Computed values

silicon-I, S_Si-H_i associate, charge 0, spin 1/2, about C3v symmetry, nucleus: Si with 1 S at 2.33 Å and 3 Si at 2.34 to 2.35 Å, with the most spin, mean of 3 alike / DFT-HSE06 (remark: the cell is far too small for this state) / Voronoi spin population of the atom 0.086 electrons / s-projected spin magnetization within the atom's PAW sphere 0.004 electrons / local p-channel spin population (PAW-sphere projection) 0.025 electrons / N_d↑ − N_d↓ in the atom's PAW sphere 0.001 electrons